First-principles data

| Formula | Symmetry | lab value | Method | Remark | E_form [eV per atom] |
|---|---|---|---|---|---|
| CaHfSb2S2 | P4mm, No. 99 | - | DFT-r2SCAN | - | -1.13 |
| HfZr2GeO8 | I-4, No. 82 | - | MACE-MPA-0 (machine-learned potential) | - | -3.15 |
| Ca2HfRuO6 | C2/m | - | MACE-MPA-0 (machine-learned potential) | - | -2.73 |
| Hf3Ti2O10 | I4/mmm | - | DFT-r2SCAN | - | -3.52 |
| MnNbO4 | P2/c, No. 13 | - | DFT-PBEsol | not the ground state | -2.26 |
| ZrWO5 | I4mm, No. 107 | - | DFT (LDA) | doubtful: it includes the strain energy of another functional's geometry | -2.85 |
| cubic BaTiO3 | Pm-3m | BaTiO3 (P4mm): formation enthalpy = -1659.8 kJ/mol (298 K) | DFT-PBEsol | - | -3.18 |
| LiFeS2O8 | C2/m, No. 12 | - | DFT-PBE | doubtful: it includes the strain energy of another functional's geometry | -1.40 |
| Fe6Co5Pd | Pmmm, No. 47 | - | SevenNet-l3i5 (machine-learned potential) | - | -0.08 |
| TiFeCoNi | Pmm2 | - | MACE-MPA-0 (machine-learned potential) | - | -0.19 |
| SnTiS2Te2 | Pm, No. 6 | - | DFT (LDA) | - | -0.66 |
| Ca3BiTaO7 | I4mm, No. 107 | - | MACE-MPA-0 (machine-learned potential) | doubtful: it includes the strain energy of another functional's geometry | -2.50 |